Calculated properties

r2SCAN+rVV10 predicts that the etch step (*Si)(*SiH)SiCl2 → the surface without it + SiCl2(g) (SiCl2 leaving; once the site has reacted with 1 HCl) on Si(110) with a single hydrogen atom chemisorbed on each first-layer silicon atom (simulation box with 1.25 nm² in-plane area) (remark: its k-points omit Γ, so the gap may be too wide) has a lowest unoccupied eigenvalue of the reacted slab, referenced to the vacuum level, with no gas-phase products present of -3.47 eV.